Computed values

Crystal  Case  Method  Result
ligand-exchange pathway from IrCl(CO)$_3$ + Al(C$_2$H$_5$)$_3$ to Ir(C$_2$H$_5$)(CO)$_3$ + Al(C$_2$H$_5$)$_2$Cl in the gas phase  -  ωB97X-D3(BJ)  reacting Ir-Cl bond length in reactant 1 2.33 angstrom; Mayer bond index for the Ir-Cl bond that reacts in the first reactant 0.75; Hirshfeld charge q_Ir in reactant 1 0.00 e; d(Al–C) of the reacting bond in the second reactant 1.96 angstrom; Mayer bond order of the second reactant's reacting aluminum–carbon bond 1.03; Hirshfeld charge on Al in the second reactant 0.57 e
the gas-phase ligand exchange Ir(EtCp)(cod) + AlCl3 → Ir(cod)Cl + Al(EtCp)Cl2  cod: 1,5-cyclooctadiene  ωB97X-D3(BJ)  Ir-Cl distance (new bond, first product) 2.29 angstrom; BO_Mayer(Ir–Cl) of the new bond in product 1 0.84; charge on Ir in the first product from Hirshfeld population analysis 0.24 e; length of the new aluminum–carbon bond in the second reaction product 2.18 angstrom; Mayer bond order of the second product's new aluminum–carbon bond 2.16; q(Al) (Hirshfeld, second product) 0.45 e
abstraction reaction IrCl3 + SiCl3 → IrCl2 + SiCl4 in the gas phase  -  ωB97X-D3(BJ)  reacting Ir-Cl bond length in reactant 1 2.18 angstrom; Mayer bond index for the Ir-Cl bond that reacts in the first reactant 1.14; Hirshfeld charge q_Ir in reactant 1 0.28 e
the gas-phase protolysis Ir(hfac)(CO)2 + HCl → IrCl(CO)2 + Hhfac  Hhfac: hexafluoroacetylacetone (enol), hfac: hexafluoroacetylacetonate  ωB97X-D3(BJ)  Ir-Cl distance (new bond, first product) 2.23 angstrom; BO_Mayer(Ir–Cl) of the new bond in product 1 0.98; charge on Ir in the first product from Hirshfeld population analysis 0.11 e; length of the new hydrogen–oxygen bond in the second reaction product 0.99 angstrom; Mayer bond order of the second product's new hydrogen–oxygen bond 0.88